Calculations on the (11-20) surface plane of MoZrN₂ (space group #187) (8.8-Å-thick slab) with PBEsol yield a surface energy σ of 2.3 J m⁻².
With optB88-vdW, we obtain for Sb incorporated on the Sn sublattice in dolomite-type CaB₂SnO₆ (1/4 substitution) a computed largest energy gap near the Fermi level of 1.955 eV and a computed gap between the highest occupied and lowest unoccupied levels of 0.158 eV.
Calculations on Sb incorporated on the Ti sublattice in SnTiTe₄ (space group #156) (1/4 substitution) with PBE+D3(BJ) yield a density of states within about 0.4 eV of the Fermi energy of 0.524 states/eV per atom.
Calculations on a neutral Co vacancy in FeAl₃Co₄ (space group #229) (32-atom simulation cell, with respect to the elemental phases) with PBE yield an E_form of 1.4 eV.
With vdW-DF, we obtain for the (001) surface of Sr2AgO4 (space group I4/mmm) (6.2 Å film) (remark: doubtful) a density of states within about 0.2 eV of the Fermi energy of 0.311 states/eV per atom.
Calculations on the (110) surface plane of HgYCsSe₃ (space group #63) (4.1-Å-thick slab) with PBEsol yield a surface energy σ of 0.5 J m⁻².
With r2SCAN, we obtain for the (010) surface plane of WNb₂TaO₈ (space group #35) (3.5-Å-thick slab) (remark: doubtful: it includes the strain energy of another functional's geometry) a surface energy σ of 1.4 J m⁻².
Calculations on Si5Ge3 (space group P-43m) with PBE yield an arithmetic mean of the Voigt and Reuss shear moduli of 58.94 GPa, a polycrystalline Young's modulus (Hill) of 141.1 GPa, a mixing enthalpy (reference states: Si and Ge, both in space group Fd-3m) of 22.46 meV/atom, a Voigt-Reuss-Hill Poisson ratio ν_VRH of 0.197, an empirical-model Hv of 8.899 GPa and a polycrystalline longitudinal sound velocity of 6.739 km/s.
Calculations on Ga incorporated on the Ge sublattice in ordered Ge₀.₂Si₀.₈ (space group #12) (1/6 substitution) with PBE yield a computed gap between the highest occupied and lowest unoccupied levels of 0.000 eV.
Calculations on CoNiSi (space group Pnma) with PBEsol yield a density of states within about 0.4 eV of the Fermi energy of 0.732 states/eV per atom.
Calculations on the (010) surface plane of ordered Zr₀.₅Ti₀.₅Si₂ (space group #38) (3.6-Å-thick slab) with PET-OMat-S (machine-learned potential) yield a surface energy σ of 1.9 J m⁻².
With RPBE, we obtain for the (0001) surface plane of Ru₃Fe (space group #194) (10.4-Å-thick slab) (remark: doubtful) a density of states within about 0.2 eV of the Fermi energy of 1.329 states/eV per atom.
With r²SCAN+rVV10, we obtain for MoW₃SSe₇ (space group #156) a computed largest energy gap near the Fermi level of 0.859 eV and a computed gap between the highest occupied and lowest unoccupied levels of 0.859 eV.
Calculations on the (100) surface plane of layered perovskite TiLaKO₄ (9.5-Å-thick slab) with PBEsol yield an electron affinity (EA) of 2.0 eV.
Calculations on a 2D form of Zn₂PBr (space group #160) (layer count 3) with r2SCAN (remark: doubtful) yield an electron affinity (EA) of 4.1 eV.
With HSE06@PBE, we obtain for Li2TaNbO6 (space group R-3) a computed band gap of 4.7 eV.
With r²SCAN+D4, we obtain for the (100) surface plane of ordered In₀.₅Ga₀.₅Sb (space group #31) (8.9-Å-thick slab) a valence band maximum below the vacuum level of 5.0 eV.
With PBE+rVV10L, we obtain for the (100) surface plane of tungsten diphosphide (WP₂) (space group #12) (14.8-Å-thick slab) (remark: doubtful: it includes the strain energy of another functional's geometry) a surface energy σ of 1.9 J m⁻².
Calculations on the (010) surface plane of Zn₂CdMgS₄ (space group #8) (9.8-Å-thick slab) with PBEsol yield a valence band maximum below the vacuum level of 6.2 eV.
Calculations on Sb incorporated on the Cd sublattice (site 1 of 2) in SnTiCd₂O₆ (space group #146) (1/8 substitution) with r2SCAN (remark: doubtful) yield an energy of substitution of 2.1 eV.
With PBEsol, we obtain for Ru₃Al₂Zr (space group #164) a transverse sound velocity v_t of the polycrystalline aggregate of 3.344 km/s and a θ_D from elastic constants of 456.5 K.
With PET-MAD-S 1.6 (machine-learned potential), we obtain for Sn₃Rb (space group #194) an average volume per atom of 37 Å³ per atom.
With LDA, we obtain for C incorporated on the N sublattice in AlBNP (space group #187) (1/12 substitution) (remark: doubtful: it includes the strain energy of another functional's geometry) an energy of substitution of 4.7 eV.
With PBEsol, we obtain for W (space group Im-3m) a lattice parameter a of 3.153 Å, a theoretical density of 19.48 g/cm^3, an average nearest-neighbor distance ⟨d_NN⟩ of 2.731 Å and a separation of the closest pair of atoms of 2.731 Å. Experiment gives it a = 3.16 Å (powder, Debye-Scherrer X-ray diffraction) and a density of 19.3 g/cm³ (bulk).